Simulation summary

* Hf3O(11-20) surface (space group P6322, No. 182), 5.5 Å slab: HISS N(E) within ~0.2 eV of E_F 0.614 states/eV per atom
* Y2SnC(11-20) surface (space group P63/mmc, No. 194), 3.6 Å slab: DFT-LDA (remark: doubtful) N(E) within ~0.2 eV of E_F 0.180 states/eV per atom